Computed values

With r2SCAN ΔSCF on HSE06 geometries, we obtain for an O atom (bonded to 2 Si at 1.60 to 1.65 Å with an angle of 154°; 2.5 Å from the defect's centre; at the Si/SiO2 interface at the channel's upper face) at interstitial H (charge +1; 0.9 Å into the Si from the Si/SiO2 interface at the channel's upper face) in a stack of HfO$_{2}$/SiO$_{2}$/Si(001) (remark: atoms' shifts narrowly missed their lab check; one small model of the interface) an O 1s core-level shift relative to the mean binding energy inside the defect-free amorphous SiO$_{2}$ on the channel's upper face of -0.09 eV.
With r2SCAN ΔSCF, we obtain for an O atom (bonded to 1 Si at 1.57 Å and 1 Mg at 1.84 Å with an angle of 123°; bonded to the added Mg; 4.6 Å into the amorphous SiO2 from the electrode's outer plane) at Mg on Si's site (3.2 Å into the amorphous SiO2 from the electrode's outer plane) in a stack of amorphous SiO2 between Mo(110) electrodes with 1.8 more O per nm² (remark: atoms' shifts narrowly missed their lab check; one small model of the interface; the stack has a lower, rebuilt form; includes a wider rearrangement of the stack) an O 1s binding energy shift with respect to the same atom without the defect of -1.45 eV.
With PBEsol ΔSCF on HSE06 geometries, we obtain for an O atom (bonded to 1 H at 0.97 Å and 3 Zr at 2.17 to 2.66 Å; bonded to the added H; 2.0 Å into the amorphous ZrO2 from the interface) at interstitial H (charge +1; 2.4 Å into the amorphous ZrO2 from the interface) in a stack of amorphous ZrO2 on amorphous Al2O3 (remark: atoms' shifts narrowly missed their lab check; one small model of the interface) an O 1s binding energy shift with respect to the same atom without the defect of 1.81 eV, an initial-state O 1s binding energy shift relative to the same atom in the defect-free structure of 1.08 eV and a ΔE$_{B}$^final(O 1s), screening term only, vs. the same atom without the defect of 0.73 eV.
With HSE06 ΔSCF, we obtain for an O atom (bonded to 2 Si at 1.61 to 1.62 Å with an angle of 153°; 2.5 Å from the defect's centre; 4.9 Å into the amorphous SiO2 from the other interface) at an O vacancy (charge 0; 5.5 Å into the amorphous SiO2 from the interface) in a stack of SiO$_{2}$ on Si$_{0.75}$Ge$_{0.25}$(110) pseudomorphic to Si (remark: atoms' shifts narrowly missed their lab check; one small model of the interface) an O 1s core-level shift with respect to the mean binding energy in the interior of a-SiO$_{2}$ without the defect of -0.10 eV.
With r2SCAN ΔSCF, we obtain for an O atom (neighbours Zn at 2.00 Å (which has 5 O), In at 2.11 Å (6 O), In at 2.15 Å (5 O), In at 2.28 Å (6 O)) in amorphous In-Ga-Zn oxide (In:Ga:Zn = 5:1:6) (defect-free, quenched sample 5) (remark: not checked against measurements; a learned potential made the glass) a XPS chemical shift ΔE$_{b}$ of the O 1s level relative to its mean in the defect-free film of -0.40 eV.
Calculations on an O atom (neighbours Zn at 1.91 Å (which has 4 O), Zn at 1.91 Å (4 O), Zn at 1.95 Å (4 O)) in Ga-Zn-O in the amorphous phase (Ga:Zn at. ratio 1:2) (defect-free, quenched sample 4) with HSE06 ΔSCF on r2SCAN geometries (remark: not checked against measurements; a learned potential made the glass) yield a XPS chemical shift ΔE$_{b}$ of the O 1s level relative to its mean in the defect-free film of -0.86 eV.
Calculations on an O atom (of a hydroxyl; neighbours Ga at 2.11 Å (which has 6 O), In at 2.27 Å (6 O), In at 2.57 Å (6 O); H at 0.974 Å; 0.97 Å from the defect) at interstitial H (charge +1; as a hydroxyl; nearest metals Ga at 2.4 Å, In at 2.6 Å, In at 2.7 Å, In at 2.8 Å and In at 3.1 Å) in amorphous In-Ga oxide (In:Ga = 3:1) with HSE06 ΔSCF on r2SCAN geometries (remark: a learned potential made the glass; without the cell's charged background, about 0.2 eV higher per unit of positive charge) yield a XPS chemical shift ΔE$_{b}$ of the O 1s level relative to its mean in the defect-free film of 1.10 eV.
Calculations on an O atom (bonded to 1 Hf at 2.06 Å, 2 Zr at 2.20 to 2.21 Å and 1 La at 2.59 Å; bonded to the added La; 3.7 Å into the orthorhombic Hf0.5Zr0.5O2 from the electrode's outer plane that the polarization points towards) at La on Hf's site (2.4 Å into the orthorhombic Hf0.5Zr0.5O2 from the electrode's outer plane that the polarization points towards) in a stack of orthorhombic Hf$_{0.5}$Zr$_{0.5}$O$_{2}$ sandwiched between W(001) electrodes with PBEsol ΔSCF on r2SCAN geometries (remark: atoms' shifts narrowly missed their lab check; one small model of the interface) yield an O 1s binding energy shift with respect to the same atom without the defect of -0.22 eV, an initial-state O 1s binding energy shift relative to the same atom in the defect-free structure of -0.26 eV and a ΔE$_{B}$^final(O 1s), screening term only, vs. the same atom without the defect of 0.04 eV.
With r2SCAN ΔSCF, we obtain for an O atom (neighbours Zn at 1.95 Å (which has 4 O), Zn at 1.96 Å (4 O), Zn at 2.01 Å (4 O), Zn at 2.07 Å (4 O)) in Ga-Zn-O in the amorphous phase (Ga:Zn at. ratio 1:5) (defect-free, quenched sample 6) (remark: not checked against measurements; a learned potential made the glass) a XPS chemical shift ΔE$_{b}$ of the O 1s level relative to its mean in the defect-free film of -0.07 eV.
Calculations on an O atom (bonded to C; accepting an H bond from O; one of 5 alike) of intact adsorbed Mo(CO)6 on hydroxylated (-111) facet of m-HfO$_{2}$ bearing 2.3 terminal and 2.3 bridging OH groups plus 2.3 adsorbed H$_{2}$O per nm² (coverage 0.76 per nm²) with PBEsol ΔSCF on r2SCAN+rVV10 geometries (remark: not checked against measurements) yield a core-level O 1s binding-energy shift relative to O bonded to C in gaseous hexacarbonylmolybdenum of -0.53 eV.
Calculations on Hf on Al's site next to Si on Al's site in rhombohedral LaAlO3 (space group R-3c) (charge +2, atom: O with 1 Si at 1.78 Å, 1 Hf at 2.06 Å and 4 La at 2.60 to 2.97 Å, 1.8 Å from the defect) with r2SCAN ΔSCF (remark: such values missed their lab check) yield an O 1s BE shift vs. pristine crystal of 0.97 eV, an initial-state O 1s binding-energy shift with respect to the pristine crystal of 1.03 eV and a ΔE$_{B}$(O 1s) due to final-state effects (vs. the pristine host) of -0.06 eV.
Calculations on an O atom (bonded to 4 Hf at 2.09 to 2.69 Å; 2.5 Å from the defect's centre; 4.3 Å into the monoclinic HfO2(010) from the electrode's outer plane) at interstitial F (1.9 Å into the monoclinic HfO2(010) from the electrode's outer plane) in a stack of Pt(111)/monoclinic HfO$_{2}$(010)/Pt(111) stack with LAK ΔSCF on r2SCAN geometries (remark: atoms' shifts narrowly missed their lab check; one small model of the interface; the shift's zero is unsure by a few tenths of an eV) yield an O 1s BE shift (zero at the mean line of defect-free monoclinic HfO$_{2}$(010), 3–5.5 Å from the metal) of -0.05 eV.
Calculations on an O atom (neighbours Ga at 1.86 Å (which has 4 O), In at 2.06 Å (4 O), In at 2.18 Å (6 O)) in amorphous oxide with a metal composition of In:Ga:Zn = 3:1:1 (defect-free, quenched sample 5) with r2SCAN ΔSCF (remark: not checked against measurements; a learned potential made the glass) yield a XPS chemical shift ΔE$_{b}$ of the O 1s level relative to its mean in the defect-free film of 0.07 eV.
Calculations on an O atom (bonded to 2 Zn at 1.98 to 2.00 Å and 2 In at 2.19 Å; 2.7 Å from the defect's centre; 6.4 Å into the amorphous InGaZnO4 from the interface) at interstitial O (charge -2; 4.4 Å into the amorphous InGaZnO4 from the interface) in a stack of a-SiO$_{2}$/a-InGaZnO$_{4}$ stack with HSE06 ΔSCF (remark: atoms' shifts narrowly missed their lab check; one small model of the interface; atoms move off their sites; not converged with the cell's size) yield an O 1s core-level shift with respect to the mean binding energy in the interior of a-InGaZnO$_{4}$ without the defect of -1.06 eV.
Calculations on an O atom (of a hydroxyl; neighbours In at 2.13 Å (which has 6 O), In at 2.29 Å (5 O), In at 2.36 Å (6 O); H at 0.968 Å; 0.97 Å from the defect) at interstitial H (charge +1; as a hydroxyl; nearest metals In at 2.5 Å, In at 2.6 Å, In at 2.7 Å, In at 2.8 Å and In at 3.2 Å) in In-Zn-O in the amorphous phase (In:Zn at. ratio 5:1) with r2SCAN ΔSCF (remark: a learned potential made the glass; without the cell's charged background, about 0.2 eV higher per unit of positive charge) yield a XPS chemical shift ΔE$_{b}$ of the O 1s level relative to its mean in the defect-free film of 1.53 eV.
With r2SCAN ΔSCF on HSE06 geometries, we obtain for an O atom (bonded to 1 Si at 1.69 Å and 2 Al at 1.85 to 1.94 Å; 4.7 Å from the defect's centre; 0.8 Å into the amorphous Al2O3 from the interface) at an O vacancy (charge +1; spin moment 1 μB; 2.6 Å into the amorphous Al2O3 from the interface) in a stack of a-Al$_{2}$O$_{3}$/a-SiO$_{2}$ stack (remark: atoms' shifts narrowly missed their lab check; one small model of the interface; the mean of any spin-split line) an O 1s binding energy shift with respect to the same atom without the defect of 2.26 eV.